Simulation summary

orthorhombic Ba5Ca [Amm2] was studied in r2SCAN+SOC, where its DOS within ~0.4 eV of EF equals 1.631 states/eV per atom.

Within HSE06, a monoclinic VNbO4(0 0 1) slab [C2/m] (slab thickness = 6.2 Å) is found to have a maximum local spin moment of 1.604 μ_B.

The (10-10) surface of FrMnBr3 [P63/mmc] (19.8 Å film) was studied in HSE06 (remark: not the ground state), where its maximum local spin moment equals 4.660 μ_B.

a hexagonal Ru5Ir(10-10) slab [P-62m] (slab thickness = 8.1 Å) was studied in SCAN+rVV10, where its WF equals 4.51 eV.